Simulation summary

| formula | case | theory | lattice thermal conductivity (kL) [W/(m·K)] | isotopically pure κph [W/(m·K)] | phonon thermal conductivity for a grain size of 100 nm [W/(m·K)] | thermal diffusivity α (lattice only) [mm²/s] | CV/V [MJ/(m³ K)] | heat-capacity-weighted anharmonic linewidth-to-frequency ratio in percent |
|---|---|---|---|---|---|---|---|---|
| hexagonal BaCl₂ | 300 K | r2SCAN+rVV10 | 0.83 | 0.84 | 0.70 | 0.60 | 1.39 | 5.4 |